Calculated properties

Crystal	Case	Method	Remark	Most stable charge state [e]
one excess W atom in hydrogenated a-SiCN at 39 at.% H	Fermi level in the centre of the gap	DD-PBE0 on r2SCAN geometries	not checked against measurements; the glass is a bond-switching model; no lower charge was tried	0.00
gallium interstitial in amorphous ZrO2	Fermi level in the centre of the gap	PBEsol on r2SCAN geometries	not checked against measurements; a learned potential made the glass	3